{"compound": "amorphous SiO2 with 4.1 OH/nm²", "system": "reaction O-H* + (O)2Al(OiPr)* → (O)3Al* + iPrOH (later ligand exchange; following O-H* + AlMe2(OiPr) → O-AlMe(OiPr)* + CH4 and then O-H* + O-AlMe(OiPr)* → (O)2Al(OiPr)* + CH4; the grafted Al is bonded to two O, one OH and one Si of the surface), 1.45 nm² supercell", "method": "RPBE//r2SCAN+rVV10", "remark": "not checked against measurements; one patch of a glass that a learned potential made", "ΔE_rxn (separated products) [eV]": 1.67, "reaction energy to the separated products at the best site found [eV]": 1.75, "ΔE_rxn (adsorbed products, before desorption) [eV]": 0.17, "energy of desorption of the gaseous product [eV]": 1.50}
{"compound": "clean ruthenium (0001) surface", "system": "reaction RuCpEt(CO)2 → C9H9O2Ru* + H* (by C-H scission; RuCpEt(CO)2 = dicarbonyl(cyclopentadienyl)(ethyl)ruthenium) at a full inhibitor layer of butanethiol (bound by BuSH → C4H9S* + ½ H2; 5.7 per nm²), less one molecule per cell,, supercell area 1.57 nm², p_gas = 10 Pa", "method": "transition-state theory on rev-vdW-DF2//r2SCAN+rVV10", "remark": "not checked against measurements; an unconfirmed saddle; with estimated vibrations", "Arrhenius activation energy Ea with the adsorbed state as initial state, T = 250 °C [eV]": 1.39, "log k (base 10, k in s⁻¹) for the surface reaction from the adsorbed state at 250 °C": -2.4, "log10 of the reverse rate constant in s⁻¹ at 250 °C": 5.9, "log10 γ (γ = reaction probability per collision) at 250 °C": -16.3}
{"compound": "dissociative ionization of gaseous H3PO3 by electron impact to give HOPHO + OH⁺ + 2 e⁻", "system": "parent molecule: phosphonic acid", "method": "CCSD(T)//ωB97X-D3(BJ)", "remark": "not checked against measurements", "0 K thermochemical threshold energy [eV]": 18.04}
{"compound": "H interstitial in an amorphous In-Zn mixed oxide (In:Zn = 5:1 by moles of metal)", "system": "charge -1, H bonded to an O whose neighbours are Zn at 2.18 Å, In at 2.27 Å, In at 2.37 Å, next O at 2.16 Å from the H", "method": "r²SCAN", "remark": "a learned potential made the glass; this method's wavenumbers just missed their lab check", "harmonic O-H stretching frequency [cm-1]": 3622, "bond length d(O-H) [Å]": 0.970, "net Bader charge of H [e]": 0.55}
{"compound": "monoclinic Hf0.5Zr0.5O2 (P21/c) alloyed with Si at 6.25% of the metal sites", "system": "epitaxial constraint: polar phase (001), biaxial strain +2%, orientation of lowest energy for this phase, 1 SQS, Hf15Zr15Si2O64", "method": "r2SCAN+rVV10", "remark": "not checked against measurements", "minimum pseudocubic lattice parameter [Å]": 5.105, "intermediate pseudocubic lattice parameter [Å]": 5.123, "longest cell edge in the pseudocubic setting [Å]": 5.400}
{"compound": "step c-[CH2CH2CH2CHCH](ad) → c-[CH2CH2CHCHCH](ad) + H(ad) on the Si-terminated (011) facet of MnP-structured RhSi (b < a < c)", "method": "harmonic transition-state theory on r2SCAN+rVV10//rev-vdW-DF2", "remark": "the same calculation in rev-vdW-DF2 missed its lab check on barriers", "log10 of the forward rate constant in s⁻¹ at 200 °C": 7.4, "log10 of the forward rate constant in s⁻¹ at 300 °C": 8.5, "log10 of the forward rate constant in s⁻¹ at 400 °C": 9.3, "log10 of the reverse reaction rate per site in s⁻¹ at unit coverages and 300 °C": 6.7, "log10 of the reactive sticking probability at 300 °C": -0.1}
{"compound": "*CH3NH2 → *CH3NH + *H on RuAl(100) (Al-terminated)", "method": "harmonic transition-state theory on optB88-vdW//rev-vdW-DF2", "remark": "the same calculation in rev-vdW-DF2 missed its lab check on barriers; the program warned about an electronic state", "log10 of the forward rate constant in s⁻¹ at 200 °C": 4.2, "log10 of the forward rate constant in s⁻¹ at 300 °C": 5.7, "log10 of the forward rate constant in s⁻¹ at 400 °C": 6.8}
{"compound": "N-covered Ni(100) at a coverage of 12.5 N atoms/nm², starting from the clean surface", "system": "reaction N(g) → N(surface), 0.96 nm² supercell", "method": "r2SCAN+rVV10", "remark": "this method missed its lab check; a lower structure may exist; a rebuilt layer, which a real surface needn't reach; its electronic state is in doubt; the slab may be too thin", "average reaction energy from zero to this coverage [eV]": -5.32}
{"compound": "clean copper (111) surface", "system": "reaction Ta(NMe2)5 → Ta(NMe2)4* + NMe2* (Ta(NMe2)5 = pentakis(dimethylamido)tantalum), supercell area 0.88 nm², p_gas = 10 Pa", "method": "transition-state theory on rev-vdW-DF2//r2SCAN+rVV10", "remark": "this method missed its lab check on sticking probabilities; crowded by its periodic images; the product can fall back, so it assumes a further step that takes 1 s; with estimated vibrations", "log10 of the site-normalized net reaction rate in s⁻¹ at 150 °C, with competing channels neglected": -10.2, "log10 of the site-normalized net reaction rate in s⁻¹ at 250 °C, with competing channels neglected": -11.2, "log10 of the site-normalized net reaction rate in s⁻¹ at 350 °C, with competing channels neglected": -11.8, "log10 of the site-normalized net reaction rate in s⁻¹ at 450 °C, with competing channels neglected": -12.2}
{"compound": "aqueous cleavage of the Si-H bond of SiH-H on an edge of a ten-atom cage cut from silicon and capped with H, as on a (100) face (a cluster model of silicon) by OH⁻", "system": "3 additional explicit water molecules, 1 M etchant, associative mechanism", "method": "ωB97M-V/C-PCM//B3LYP-D4", "remark": "this method missed its lab check; the change with temperature is unreliable", "common logarithm of the transition-state theory (TST) rate per bond per second in 1 molar etchant at 80 °C": 1.3}
{"compound": "amorphous HfO2 with 6.7 OH/nm²", "system": "reaction O-H* + Hf(OtBu)4 → O-Hf(OtBu)3* + tBuOH (Hf(OtBu)4 = tetrakis(tert-butoxo)hafnium) at a full inhibitor layer of butanethiol (bound by BuSH + OH* → C4H9S* + H2O; 3.3 per nm²), supercell area 1.19 nm², p_gas = 10 Pa", "method": "transition-state theory on HSE06-D3(BJ)//r2SCAN+rVV10", "remark": "not checked against measurements; a surface atom is drawn up, over an unknown barrier; an unconfirmed saddle; crowded by its periodic images; one patch of a glass that a learned potential made; with estimated vibrations", "Arrhenius activation energy Ea with the adsorbed state as initial state, T = 250 °C [eV]": 1.55, "log k (base 10, k in s⁻¹) for the surface reaction from the adsorbed state at 250 °C": -5.3}
{"compound": "alpha-Al2O3", "space_group": "R-3c", "system": "vacancy of Al, charge 0, spin 3/2, about C3 symmetry, nucleus: Al with 6 O at 1.82 to 1.98 Å, 1.93 Å from the atom with the most spin, mean of 3 alike", "method": "DD-PBE0 on HSE06 geometries", "remark": "the ground state is unsure", "e²qQ/h of ²⁷Al [MHz]": 3.15, "integrated spin magnetization in the atom's Voronoi volume [electrons]": -0.007}
{"compound": "amorphous In-Ga-Zn oxide (In:Ga:Zn = 4:2:3)", "system": "O atom (neighbours Zn at 1.93 Å (which has 3 O), Zn at 2.02 Å (4 O), In at 2.17 Å (4 O), In at 2.18 Å (5 O); 2.6 Å from the defect) at an O vacancy holding one H (charge +1; as H on metal; the missing O was bonded to 2 In and 1 Zn; nearest metals In at 2.0 Å, Zn at 2.1 Å, In at 2.1 Å, Ga at 3.5 Å and In at 3.5 Å)", "method": "HSE06 on r2SCAN geometries", "remark": "such values missed their lab check; a learned potential made the glass", "NQCC C_Q for ¹⁷O [MHz]": -2.41, "asymmetry parameter of the nuclear quadrupole interaction": 0.65}
{"compound": "TiAl3", "space_group": "I4/mmm", "system": "diffusion of interstitial nitrogen", "method": "PBEsol on rescaled r2SCAN geometries", "remark": "not checked against measurements", "activation barrier for 3D migration neglecting zero-point vibrational energy [eV]": 1.84, "ZPE-corrected 3D migration barrier (ZPE from r2SCAN) [eV]": 1.82}
{"compound": "gaseous GaMe(Me-amd)", "system": "name: (N,N'-dimethylacetamidinato)(methyl)gallium", "method": "binary-encounter-Bethe (BEB) theory on Hartree-Fock orbitals with an ωB97M-V threshold", "remark": "not checked against measurements", "electron collisional ionisation rate coefficient in a Maxwellian plasma with kT_e = 2 eV [m³/s]": 1.2e-15, "electron collisional ionisation rate coefficient in a Maxwellian plasma with kT_e = 3 eV [m³/s]": 6.2e-15, "electron collisional ionisation rate coefficient in a Maxwellian plasma with kT_e = 5 eV [m³/s]": 3.1e-14, "electron collisional ionisation rate coefficient in a Maxwellian plasma with kT_e = 10 eV [m³/s]": 1.4e-13}
{"compound": "amorphous InGaZnO4 (a-InGaZnO4)", "system": "Zn atom (bonded to 5 O; to 6 O without the defect; 2.29 Å from the defect) at interstitial H (charge -1; as a hydroxyl; nearest metals Zn at 2.3 Å, Ga at 2.4 Å, Zn at 2.6 Å, Ga at 2.7 Å and Zn at 2.7 Å)", "method": "r²SCAN", "remark": "such values missed their lab check; a learned potential made the glass; the structure isn't a minimum in HSE06; it may ionize in a larger cell; metals trap two of the electrons, and in HSE06 such forms are almost never as stable as charge +1; includes a lasting rearrangement of the glass; the sign means little, as η is near 1", "⁶⁷Zn quadrupole coupling constant (C_Q) [MHz]": -22.2, "asymmetry parameter of the nuclear quadrupole interaction": 0.98}